Simulation summary

HSE06 gives In2SeBrCl3 (Fmm2) a volume of 33.5 Å³/atom.

SevenNet-0 (machine-learned potential) gives the beryllium mercury zinc telluride Be2HgZnTe4 (P3m1) a bulk modulus of 46 GPa.

PET-OMat-S (machine-learned potential) gives ordered Sn0.5Si0.5Pb (R3m) a bulk modulus of 36 GPa.

PBEsol predicts that the sodium gold telluride Na3AuTe2 (R-3c) has a calculated band gap of 1.89 eV.

OFR2 predicts that intermetallic CaNiSn (P4/nmm) has a formation energy of -0.49 eV/atom.

SevenNet-l3i5 (machine-learned potential) gives D03 Fe3Ga (Fm-3m) (remark: without LO-TO splitting) a highest zone-center phonon frequency of 238 cm-1.

r2SCAN predicts that Sn3Si5GeC3 (Cm) (ε_biax = -3% in the (001) plane) has a lowest optical phonon at the zone centre (negative if imaginary) of 101.8 cm⁻¹.

rev-vdW-DF2 predicts that intermetallic La3Al2 (Immm) has a density of states within about 0.2 eV of the Fermi level of 0.865 states/eV per atom.

r²SCAN+D3(BJ) predicts that ordered Sn0.5Si0.5O2 (P63) has a mean electron effective mass of 0.57 m_e.

HSE06 gives SrSbH (R3m) a calculated smallest direct gap of 2.153 eV.

r2SCAN predicts that the magnesium scandium boride MgSc2B6 (P6/mmm) has a volume of 9.9 Å³/atom.

HSE06 gives ordered CdS0.4Se0.6 (R3m) ((0001) biaxial strain, ε∥ = +1%, ε⊥ = 0) a calculated band gap of 1.51 eV.

r2SCAN predicts that In3BAs3Sb (Pm) (remark: without LO-TO splitting) has a highest zone-center phonon frequency of 509 cm-1.

PBEsol predicts that CoNiGe4 (R-3m) has a density of states within about 0.2 eV of the Fermi level of 0.337 states/eV per atom, a shear modulus (Hill average) of 46.54 GPa, a Young's modulus (Hill average) of 124.9 GPa, an elastic constant C11 of 195.3 GPa, an elastic constant C12 of 100.4 GPa and an elastic constant C13 of 97.67 GPa.

PBEsol gives Sn4SSe2Te (P2/m) (on the lattice of Pb4SSe2Te) a lowest optical phonon at the zone centre (negative if imaginary) of -89.86 cm⁻¹.

HISS predicts that intermetallic NbVW (P-3m1) (shear strain of +5.4% between the [0001] and [1-100] directions) (remark: doubtful: it relaxed to a cell whose proportions differ from the given one's by over 8%; without LO-TO splitting) has a highest zone-center phonon frequency of 299 cm-1.

rVV10 gives Mo4Se5STe2 (P1) a formation energy of -0.52 eV/atom.

r²SCAN+rVV10 predicts that Sb2Se2Te (R3m) has a lowest optical phonon at the zone centre (negative if imaginary) of 45.48 cm⁻¹.

BEEF-vdW gives MnP-type nickel monosilicide a density of states within about 0.2 eV of the Fermi level of 0.299 states/eV per atom.

BEEF-vdW gives Pb2ZnO3 (Immm) a hole mass (harmonic mean over directions) of 0.365 m_e.

BEEF-vdW predicts that SrGaP (P3m1) (remark: without LO-TO splitting) has a highest zone-center phonon frequency of 241 cm-1.

PET-OMat-S (machine-learned potential) gives Y3SeP2 (Immm) a bulk modulus of 82 GPa.

PBEsol gives intermetallic TiNbAl4 (Amm2) a bulk modulus of 126 GPa.

PBEsol gives TiAlO3 (R-3) (+1% biaxial strain in the (0001) plane) a volume of 9.6 Å³/atom.

MACE-MPA-0 (machine-learned potential) predicts that intermetallic LaTiPt2Al (I-4m2) (remark: without LO-TO splitting) has a highest zone-center phonon frequency of 277 cm-1.

MACE-MPA-0 (machine-learned potential) predicts that In2Al4P3Sb3 (P3m1) has a formation energy of -0.24 eV/atom.

PET-OMat-S (machine-learned potential) predicts that Be2Zn3CdSe2Te4 (C2) (+2% axial strain in the [100] direction) has a volume of 26.3 Å³/atom.

HSE06+BSE gives AlB5N6 (P3m1) ((0001) biaxial strain, ε∥ = +2.25%, ε⊥ = 0) a binding energy of the lowest direct exciton of 0.751 eV, an energy of the lowest bright exciton of 5.860 eV and a refractive index at 589 nm with excitons of 2.155.

PBEsol predicts that intermetallic VMnGa2 (F-43m) (in the VMnAl2 lattice) has a net magnetic moment of 0.00 μB/atom.

DD-RSH-CAM+SOC gives the scandium aluminum silver selenide Sc3Al2AgSe8 (R3m) a calculated band gap of 1.18 eV.

HSE06 predicts that the silver zinc lead sulfide Ag2ZnPbS4 (I-4) has a calculated smallest direct gap of 0.805 eV.

PBEsol gives VFe2Cu (I-4m2) (remark: doubtful) a lowest optical phonon at the zone centre (negative if imaginary) of 193.7 cm⁻¹.